Calculated properties

With HSE06+BSE, we obtain for GaNaGeO4 [I-4] a binding energy of the first direct exciton of 0.720 eV, a lowest bright exciton energy of 4.576 eV and a refractive index at λ = 589 nm from the Bethe–Salpeter equation of 1.817.
With HSE06+BSE, we obtain for LiICl2 [P6_3/mmc] a binding energy of the first direct exciton of 1.041 eV.
With HSE06+BSE, we obtain for TiBi2SrO6 [R3] (under 6 GPa) a binding energy of the first direct exciton of 0.423 eV, a lowest bright exciton energy of 3.656 eV and a refractive index at λ = 589 nm from the Bethe–Salpeter equation of 2.672.
Calculations on ZnSr2O2Cl2 [C2/m] with HSE06+BSE yield a binding energy of the first direct exciton of 1.240 eV, a lowest bright exciton energy of 4.835 eV and a refractive index at λ = 589 nm from the Bethe–Salpeter equation of 1.908.
Calculations on VS2H [R3m] (+3% axial strain in the [1-100] direction) with G0W0+BSE yield a binding energy of the first direct exciton of 0.220 eV and a refractive index at λ = 589 nm from the Bethe–Salpeter equation of 4.012.
With HSE06+BSE, we obtain for Ag2MgBaP2O8 [P-3] a binding energy of the first direct exciton of 1.150 eV, a lowest bright exciton energy of 4.100 eV and a refractive index at λ = 589 nm from the Bethe–Salpeter equation of 1.843.
With HSE06+BSE, we obtain for Li3AsO4 [P-43n] (-3% biaxial strain in the (001) plane) a binding energy of the first direct exciton of 1.004 eV, a reflectivity R(λ = 589 nm) of 7.982 % and an optical constant n at 589 nm of 1.788.
With G0W0+BSE, we obtain for Sr2ScNbO6 [I4/m] (on the lattice of Sr2FeNbO6) a binding energy of the first direct exciton of 0.757 eV and a refractive index at λ = 589 nm from the Bethe–Salpeter equation of 2.150.
Calculations on Kr [Im-3m] with HSE06+BSE yield a binding energy of the first direct exciton of 2.076 eV, a lowest bright exciton energy of 6.561 eV and a refractive index at λ = 589 nm from the Bethe–Salpeter equation of 1.465. When Kr (solid, Fm-3m) is measured, the exciton binding energy is 1.5 eV (Frenkel exciton ground state) and the refractive index is 1.346 (at 546.1 nm, solid at the triple point).
With HSE06+BSE, we obtain for ZnPb2F6 [I4/mmm] (at the lattice parameters of Ba2ZnF6) a binding energy of the first direct exciton of 0.728 eV, a reflectivity R(λ = 589 nm) of 9.579 % and an optical constant n at 589 nm of 1.897.
With HSE06+BSE, we obtain for Si3TeO8 [C2] a binding energy of the first direct exciton of 1.667 eV, a lowest bright exciton energy of 3.877 eV and a refractive index at λ = 589 nm from the Bethe–Salpeter equation of 1.768.
Calculations on GeBr4 [I-42m] (under 1.5 GPa) with HSE06+BSE yield a binding energy of the first direct exciton of 1.537 eV, a lowest bright exciton energy of 3.251 eV and a refractive index at λ = 589 nm from the Bethe–Salpeter equation of 2.042.
With HSE06+BSE, we obtain for LiCaCl3 [Cmc21] (+1.12% shear strain between [001] and [010]) a binding energy of the first direct exciton of 1.127 eV, a lowest bright exciton energy of 5.973 eV and a refractive index at λ = 589 nm from the Bethe–Salpeter equation of 1.883.
With HSE06+BSE, we obtain for W2SrO6 [C2/m] a binding energy of the first direct exciton of 1.187 eV, a lowest bright exciton energy of 1.674 eV and an absorption edge at α = 10 μm⁻¹ of 2.025 eV.
Calculations on MnTi3O8 [R-3m] with HSE06+BSE yield a binding energy of the first direct exciton of 1.085 eV and a lowest bright exciton energy of 2.677 eV.
With HSE06+BSE, we obtain for C4H4O2 [P21] (at 2 GPa) a binding energy of the first direct exciton of 2.385 eV and a lowest bright exciton energy of 3.856 eV.